First-principles data

formula	space group	case	functional	temperature coefficient of the phonon-limited resistivity at 300 K (r2SCAN, with any spin-orbit correction) [% per K]
WNbB3	Cmcm	-	Ziman's formula (on r²SCAN's electron-phonon coupling, with PBEsol's spin-orbit correction)	0.413
rocksalt BiY	-	-	Ziman's formula (on r²SCAN's electron-phonon coupling, with PBEsol's spin-orbit correction)	0.351
ScTe4	P4/mcc	-	Ziman's formula (on r²SCAN's electron-phonon coupling, with PBEsol's spin-orbit correction)	0.346
AlNbIr2	P4/mmm	-	Ziman's formula (on r²SCAN's electron-phonon coupling, with PBEsol's spin-orbit correction)	0.355
NaZr3Te6	P-31m	spin-orbit: if heavy	Ziman's formula (on r²SCAN's electron-phonon coupling, with PBEsol's spin-orbit correction)	0.344
CuPtSr2	P21/m	-	Ziman's formula (on r²SCAN's electron-phonon coupling, with PBEsol's spin-orbit correction)	0.344
SnZnZr6	Pm-3	-	Ziman's formula (on r²SCAN's electron-phonon coupling, with PBEsol's spin-orbit correction)	0.354
Bi3Sc4Se	R-3m	spin-orbit: if heavy	Ziman's formula (on r²SCAN's electron-phonon coupling, with PBEsol's spin-orbit correction)	0.359
Hf8N5	P-4m2	-	Ziman's formula (on r²SCAN's electron-phonon coupling, with PBEsol's spin-orbit correction)	0.403
Nb2TaB2	P4/mbm	-	Ziman's formula (on r²SCAN's electron-phonon coupling, with PBEsol's spin-orbit correction)	0.433
Pb5Tl7	Pmm2	-	Ziman's formula (on r²SCAN's electron-phonon coupling, with PBEsol's spin-orbit correction)	0.335
AlIr3Y2	R-3m	-	Ziman's formula (on r²SCAN's electron-phonon coupling, with PBEsol's spin-orbit correction)	0.352
HfGe	Pnma	-	Ziman's formula (on r²SCAN's electron-phonon coupling, with PBEsol's spin-orbit correction)	0.358
YHfGa6	P4/mmm	-	Ziman's formula (on r²SCAN's electron-phonon coupling, with PBEsol's spin-orbit correction)	0.351
CuPdHf	I4mm	-	Ziman's formula (on r²SCAN's electron-phonon coupling, with PBEsol's spin-orbit correction)	0.350
Pd8LiSb2	Immm	-	Ziman's formula (on r²SCAN's electron-phonon coupling, with PBEsol's spin-orbit correction)	0.349
Au4Ag3	Immm	-	Ziman's formula (on r²SCAN's electron-phonon coupling, with PBEsol's spin-orbit correction)	0.343
TiTa2C2	C2/c	-	Ziman's formula (on r²SCAN's electron-phonon coupling, with PBEsol's spin-orbit correction)	0.416
Ru2VTa3	Cmmm	-	Ziman's formula (on r²SCAN's electron-phonon coupling, with PBEsol's spin-orbit correction)	0.378
Zr2HfSi2	P4/mbm	-	Ziman's formula (on r²SCAN's electron-phonon coupling, with PBEsol's spin-orbit correction)	0.373
Hf4MoIr3	Im-3m	spin-orbit: if heavy	Ziman's formula (on r²SCAN's electron-phonon coupling, with PBEsol's spin-orbit correction)	0.348
Pt3CaGe	P4mm	-	Ziman's formula (on r²SCAN's electron-phonon coupling, with PBEsol's spin-orbit correction)	0.350
CuBiSe	Pmn21	-	Ziman's formula (on r²SCAN's electron-phonon coupling, with PBEsol's spin-orbit correction)	0.340
Mo2Hf2C3	R-3m	spin-orbit: if heavy	Ziman's formula (on r²SCAN's electron-phonon coupling, with PBEsol's spin-orbit correction)	0.422
Pt3LaSi	P4mm	-	Ziman's formula (on r²SCAN's electron-phonon coupling, with PBEsol's spin-orbit correction)	0.355
Ta2W3Re2	I4/mmm	spin-orbit: if heavy	Ziman's formula (on r²SCAN's electron-phonon coupling, with PBEsol's spin-orbit correction)	0.361
Heusler AlHfNi2	Fm-3m	-	Ziman's formula (on r²SCAN's electron-phonon coupling, with PBEsol's spin-orbit correction)	0.349
IrY2Ge	P21/m	-	Ziman's formula (on r²SCAN's electron-phonon coupling, with PBEsol's spin-orbit correction)	0.348
NbHf4N4	I4/m	-	Ziman's formula (on r²SCAN's electron-phonon coupling, with PBEsol's spin-orbit correction)	0.423
TaNaB4	P6/mmm	-	Ziman's formula (on r²SCAN's electron-phonon coupling, with PBEsol's spin-orbit correction)	0.580
HgMg3Li	Cmcm	-	Ziman's formula (on r²SCAN's electron-phonon coupling, with PBEsol's spin-orbit correction)	0.373
Ir2NiTi	P4/mmm	-	Ziman's formula (on r²SCAN's electron-phonon coupling, with PBEsol's spin-orbit correction)	0.368